[RPBE] diffusion of the interstitial F along the Σ3 (112)[1-10] symmetric tilt grain boundary in CsCl-type RhAl (remark: not checked against measurements): segregation energy relative to the same defect in bulk RhAl (negative = favourable) = -1.36 eV